First-principles data

Crystal & System & Theory & Remark & Initial-state part of the O 1s shift (relative to O bonded to C in gaseous HCOOH) [eV] \\
\hline
(0001)-oriented hexagonal La2O3 with a hydroxylated surface carrying 10.0 OH sites per nm² & O atom (in CHO2; bonded to C, and to La of the surface; accepting 3 H bonds from O) of reacted HCOOH (split into CHO2 (on La) and H (on O)), surface concentration Γ = 0.83 nm⁻² & r²SCAN ΔSCF on r²SCAN+rVV10 geometries & not checked against measurements; one of several forms of this termination; the surface is metastable, as it has a lower form; other products may be lower & -1.73 \\